Computed values

When the reaction N-H* + HfCp2Me2 → N-Hf(C5H5)2Me* + CH4 (HfCp2Me2 = bis(cyclopentadienyl)dimethylhafnium) at a full inhibitor layer of acetylacetone (enol) (bound by Hacac + NH2* → C5H7O2* + NH3; 3.4 per nm²) on a-Si3N4 with an areal density of 4.3 per nm² for NH2 and 4.3 per nm² for NH (in-plane cell area 1.16 nm², pressure of the gas 10 Pa) is calculated with transition-state theory on r²SCAN+rVV10 (remark: not checked against measurements; from a constrained structure, not a true saddle; its edge-sharing tetrahedra may be unusually reactive; one patch of a glass that a learned potential made; the slab has a lower form; with estimated vibrations), the log10 of the attempt frequency for reaction from the adsorbed state in s⁻¹ at 250 °C is 10.9 and the log k (base 10, k in s⁻¹) for the surface reaction from the adsorbed state at 250 °C is -66.5.
We ran transition-state theory on r²SCAN+rVV10 on the reaction O-[C6H11]* + HfCl4 → O-HfCl3* + [C6H11]Cl at a full inhibitor layer of 3-hexyne (bound by hexyne + H* → C6H11*; 2.8 per nm²) on Cu2O(100) model of the Cu native oxide, with 5.6 bridging OH sites per nm² (in-plane cell area 1.43 nm², pressure of the gas 10 Pa) (remark: not checked against measurements; a higher saddle may lie on the way; an unconfirmed saddle; with estimated vibrations) and found that its log10 of the attempt frequency for reaction from the adsorbed state in s⁻¹ at 250 °C is 13.1.
When the reaction [C5H14NSi]* + HfCp2Cl2 → Cl* + [C5H14NSi]Hf(C5H5)2Cl* (HfCp2Cl2 = dichlorobis(cyclopentadienyl)hafnium) at a full inhibitor layer of (dimethylamino)trimethylsilane (bound by SiMe3(NMe2) → SiC5H14N* + ½ H2; 1.9 per nm²) on bare Ru(0001) slab (in-plane cell area 1.57 nm², pressure of the gas 10 Pa) is calculated with transition-state theory on r²SCAN+rVV10 (remark: not checked against measurements; an unconfirmed saddle; with estimated vibrations), the log10 of the attempt frequency for reaction from the adsorbed state in s⁻¹ at 250 °C is 11.6 and the log k (base 10, k in s⁻¹) for the surface reaction from the adsorbed state at 250 °C is -1.3.
When the reaction O-H* + RuCpEt(CO)2 → O-Ru(C5H5)(CO)2* + C2H6 (RuCpEt(CO)2 = dicarbonyl(cyclopentadienyl)(ethyl)ruthenium) on OH-terminated amorphous HfO2 (6.7 OH nm⁻²) (in-plane cell area 1.19 nm², pressure of the gas 10 Pa) is calculated with transition-state theory on r²SCAN+rVV10 (remark: this method missed its lab check on sticking probabilities; one patch of a glass that a learned potential made; with estimated vibrations), the log10 of the attempt frequency for reaction from the adsorbed state in s⁻¹ at 250 °C is 12.4 and the log k (base 10, k in s⁻¹) for the surface reaction from the adsorbed state at 250 °C is -3.3.